[DD-PBE0 on HSE06 geometries] wurtzite aluminium nitride, nearest-neighbor S_N–Va_N pair, charge +1, spin 1/2, about C1 symmetry, nucleus: Al with 3 N at 1.87 to 1.89 Å, 3.12 Å from the atom with the most spin: aluminum-27 nuclear quadrupole coupling eQV_zz/h = 11.0 MHz, spin density integrated over the atom's Voronoi cell = 0.154 electrons
[DD-PBE0 on HSE06 geometries] sapphire (aluminum(III) oxide), nearest-neighbor La_Al–Va_O pair, charge +1, spin 1/2, about C1 symmetry, nucleus: Al with 5 O at 1.78 to 2.00 Å, 2.94 Å from the atom with the most spin (remark: the sign means little, as η is near 1): aluminum-27 nuclear quadrupole coupling eQV_zz/h = 4.12 MHz